{"compound": "indium zinc oxide (amorphous, 1 In per 5 Zn)", "system": "O atom (bonded to 5 Zn; to 1 In and 3 Zn without the defect; 2.54 Å from the defect) at interstitial H (charge -1; as H on metal; nearest metals Zn at 1.7 Å, Zn at 1.9 Å, In at 2.5 Å, Zn at 2.6 Å and Zn at 2.7 Å)", "method": "LAK on r2SCAN geometries", "remark": "such values missed their lab check; a learned potential made the glass; usually not the lowest form at this charge; the sign means little, as η is near 1", "¹⁷O quadrupolar coupling constant C_Q [MHz]": -1.09}
{"compound": "gas-phase reaction Al(iPr-amd)(CH3)2 → Al(CH3CH(CH3)NC(CH2)NCH(CH3)CH3)(CH3) + CH4", "system": "iPr-amd: N,N'-diisopropylacetamidinate", "method": "transition-state theory on CCSD(T)//PBE0-D3(BJ) with Lindemann falloff", "remark": "the same calculation in ωB97M-V missed its lab check on main-group rates", "log10 of the rate constant in s⁻¹ at 300 °C in 100 Pa of N2": -12.2}
{"compound": "polar orthorhombic (Pca21) Hf0.5Zr0.5O2 with Ce on 6.25% of the cation sites", "system": "(001) film at +1% biaxial strain, one quasi-random Hf15Zr15Ce2O64 cell, single domain, axis 1 the long one and 3 along the polarization as counted from fluorite", "method": "r2SCAN meta-GGA", "remark": "not checked against measurements", "stiffness coefficient C11 [GPa]": 294, "stiffness coefficient C22 [GPa]": 380, "stiffness coefficient C33 [GPa]": 369, "stiffness coefficient C23 [GPa]": 121, "stiffness coefficient C13 [GPa]": 86, "stiffness coefficient C12 [GPa]": 106}
{"compound": "θ-CuAl2 symmetric tilt grain boundary (101)[010] with substitutional Zn on Cu sites", "system": "1.08 solute atoms per nm²", "method": "LAK + Landauer transport", "remark": "the same calculation in r2SCAN missed its lab check on pure metals' clean boundaries; a lower structure of the clean boundary exists; the solute hardly binds there; the solute's site lies off the boundary plane; may not be converged", "segregation-induced change in GB specific resistance [fΩ m²]": 0.020, "area-specific resistance [fΩ m²]": 0.697, "electron reflection coefficient R (mean) [%]": 40.0, "Landauer–Büttiker conductance per unit area [×10¹⁵ S/m²]": 0.5739}
{"compound": "thermal ALD cycle Rh(CH2CHCH2)3 / purge / H2O2 / purge for Rh on Rh(111)", "system": "doses: 10 Pa for 2 s then 100 Pa for 10 s, with 5 s purges", "method": "a mean-field microkinetic model on rev-vdW-DF2 (worse than guessing on published processes)", "remark": "this model missed its lab check; depends on steps whose barriers are unknown; the model has no sink for the precursor's carbon, so any that stays limits growth; self-limited growth", "net Rh growth per cycle at 200 °C [atoms/nm²]": 1.4, "net Rh growth per cycle at 300 °C [atoms/nm²]": 1.5, "net Rh growth per cycle at 400 °C [atoms/nm²]": 1.7}
{"compound": "pyridine adsorbed on Si(111), with one CH3 on each top Si atom", "system": "coverage 0.87 per nm², intact", "method": "r2SCAN+rVV10", "closest-contact distance between adsorbate C and surface H atoms not bonded to each other [Å]": 2.88}
{"compound": "periclase (MgO)", "system": "nearest-neighbor Vac_O–Vac_O pair, in its lowest form at each charge", "method": "DD-r2SCAN", "remark": "the supercell may bias an open shell's anisotropy; not checked against measurements", "lowest diagonal component of the elastic dipole tensor in its principal axes, for charge state +1 and a Fermi level at the valence band edge (positive if it swells the crystal) [eV]": 4.0, "middle eigenvalue of the elastic dipole tensor, charge state +1, EF at the valence band maximum (positive for lattice expansion) [eV]": 5.2, "highest principal component of the elastic dipole tensor, P_max (charge state +1, Fermi level at the valence band maximum, positive for expansion of the host) [eV]": 5.8}
{"compound": "reaction Ir(acac)(CO)2* → Ir(acac)(CO)* + CO* on Ir(111)", "system": "acac: acetylacetonate", "method": "r2SCAN+rVV10//rev-vdW-DF2", "remark": "this method puts whole depositions too far uphill", "ΔEr (each adsorbed species calculated separately) [eV]": -0.07}